{"compound": "(0001) P3Ti2 surface", "space_group": "P63/mmc", "system": "slab: large", "method": "the study of adsorption in BEEF-vdW (on RPBE's structures)", "Bayesian error estimate for the CO adsorption energy (BEEF-vdW) [eV]": 0.18}
{"compound": "(0001) BInTi surface", "space_group": "P-6m2", "method": "the study of adsorption in BEEF-vdW (on RPBE's structures)", "Bayesian error estimate for the CO adsorption energy (BEEF-vdW) [eV]": 0.05}
{"compound": "(001) As2BaIrRu surface", "space_group": "I-4m2", "system": "slab: large", "method": "the study of adsorption in BEEF-vdW (on RPBE's structures)", "Bayesian error estimate for the CO adsorption energy (BEEF-vdW) [eV]": 0.18}
{"compound": "(001) GeIrK surface", "space_group": "P4/nmm", "system": "slab: large", "method": "the study of adsorption in BEEF-vdW (on RPBE's structures)", "Bayesian error estimate for the CO adsorption energy (BEEF-vdW) [eV]": 0.14}
{"compound": "(110) CaPtSi surface", "space_group": "P213", "system": "slab: large", "method": "the study of adsorption in BEEF-vdW (on RPBE's structures)", "Bayesian error estimate for the CO adsorption energy (BEEF-vdW) [eV]": 0.17}
{"compound": "(0001) C2Si2Ta2Zr surface", "space_group": "R-3m", "system": "slab: large", "method": "the study of adsorption in BEEF-vdW (on RPBE's structures)", "Bayesian error estimate for the CO adsorption energy (BEEF-vdW) [eV]": 0.26}
{"compound": "Nb3P2N2", "space_group": "P-6m2", "system": "(0001) surface, slab: large", "method": "the study of adsorption in BEEF-vdW (on RPBE's structures)", "Bayesian error estimate for the CO adsorption energy (BEEF-vdW) [eV]": 0.32}
{"compound": "(001) AsSiTi surface", "space_group": "P4/nmm", "system": "slab: large", "method": "the study of adsorption in BEEF-vdW (on RPBE's structures)", "Bayesian error estimate for the CO adsorption energy (BEEF-vdW) [eV]": 0.12}
{"compound": "Hf12Re5Os4Ag5", "space_group": "P4/m", "system": "(100) surface", "method": "the study of adsorption in BEEF-vdW (on RPBE's structures)", "Bayesian error estimate for the CO adsorption energy (BEEF-vdW) [eV]": 0.21}
{"compound": "(010) Ir3Sb3Te8 surface", "space_group": "Cmcm", "method": "the study of adsorption in BEEF-vdW (on RPBE's structures)", "Bayesian error estimate for the CO adsorption energy (BEEF-vdW) [eV]": 0.03, "Bayesian error estimate for the COOH adsorption energy (BEEF-vdW) [eV]": 0.20, "BEEF-vdW ensemble standard deviation of E_ads(CO) − E_ads(COOH) [eV]": 0.18}